Simulation summary

half-Heusler MgCuSb (F-43m) ((001)-plane biaxial strain: +3%) was studied in PBEsol+D3(BJ), where its near-Fermi-level density of states (DOS, window half-width ≈ 0.2 eV) equals 0.138 states/eV per atom and its energy difference ΔE with respect to the unstrained lattice equals 12.51 meV/atom.
Within r2SCAN-L, NpRh2Ge2 (I4/mmm) is found to have a near-Fermi-level density of states (DOS, window half-width ≈ 0.2 eV) of 0.684 states/eV per atom, a degree of spin polarisation around E_F of 33.14 % and a highest spin moment of any atom of 3.835 Bohr magnetons.
Al2Mo2AgCu3 (P4mm) was studied in SG4, where its near-Fermi-level density of states (DOS, window half-width ≈ 0.2 eV) equals 0.425 states/eV per atom.
Within GGA-PBEsol, Ca2PtPdPb4 (Amm2) (lattice fixed to that of Ba2PtPdPb4) is found to have a near-Fermi-level density of states (DOS, window half-width ≈ 0.2 eV) of 0.454 states/eV per atom.
MoIr3 (P63/mmc) ((0001)-plane biaxial strain: -1.5%) was studied in EV93 (remark: doubtful: the average over energy may be far from the value at the Fermi level itself, and can even change the other way), where its near-Fermi-level density of states (DOS, window half-width ≈ 0.2 eV) equals 0.593 states/eV per atom.
Within GGA-PBEsol, Sn4AsP3 (Pm-3m) is found to have a near-Fermi-level density of states (DOS, window half-width ≈ 0.2 eV) of 0.312 states/eV per atom, a G_H of 40.98 GPa, an E_Hill of 105.3 GPa, a C11 of 180.4 GPa, a C12 of 32.30 GPa and a C44 of 26.96 GPa.
Within HSE, TaMnPd6 (P4/mmm) (under 10 GPa pressure) is found to have a near-Fermi-level density of states (DOS, window half-width ≈ 0.2 eV) of 0.191 states/eV per atom, a degree of spin polarisation around E_F of 18.01 %, a G_H of 105.1 GPa, an E_Hill of 273.8 GPa, a C11 of 337.7 GPa and a C12 of 176.4 GPa.
NiPdSi2 (Pmc21) was studied in GGA-PBEsol (remark: doubtful: the average over energy may be far from the value at the Fermi level itself, and can even change the other way), where its near-Fermi-level density of states (DOS, window half-width ≈ 0.2 eV) equals 0.243 states/eV per atom.
Within r2SCAN+SOC, Sc2Pd2Pb (P4/mbm) (remark: doubtful) is found to have a near-Fermi-level density of states (DOS, window half-width ≈ 0.2 eV) of 0.481 states/eV per atom.
Within GGA-PBEsol, YIr2In (P63/mmc) (lattice fixed to that of YNi2In) is found to have a near-Fermi-level density of states (DOS, window half-width ≈ 0.2 eV) of 1.103 states/eV per atom.
Cr3Al4 (I4/mmm) was studied in GGA-PBEsol, where its near-Fermi-level density of states (DOS, window half-width ≈ 0.2 eV) equals 0.485 states/eV per atom, its degree of spin polarisation around E_F equals -15.06 % and its highest spin moment of any atom equals 1.843 Bohr magnetons.
Ag5Sn3 (C2/m) was studied in HSE, where its near-Fermi-level density of states (DOS, window half-width ≈ 0.2 eV) equals 0.290 states/eV per atom.
B19 MoRh (ε_[100] = +2.4%, uniaxial) was studied in v2-sregTM, where its near-Fermi-level density of states (DOS, window half-width ≈ 0.2 eV) equals 0.794 states/eV per atom and its avg. Fermi velocity v_F equals 5.171 10⁵ m/s.
indium arsenide (InAs) (P63/mmc) was studied in r²SCAN, where its near-Fermi-level density of states (DOS, window half-width ≈ 0.2 eV) equals 0.352 states/eV per atom and its avg. Fermi velocity v_F equals 7.239 10⁵ m/s.
Ru4Cu3Ag2 (Imm2) (under 6 GPa pressure) was studied in GGA-PBEsol, where its near-Fermi-level density of states (DOS, window half-width ≈ 0.2 eV) equals 0.898 states/eV per atom.
Within optB86b-vdW, NiAgPd2In2 (P3m1) ((11-20)-plane biaxial strain: -2%) is found to have a near-Fermi-level density of states (DOS, window half-width ≈ 0.2 eV) of 0.433 states/eV per atom.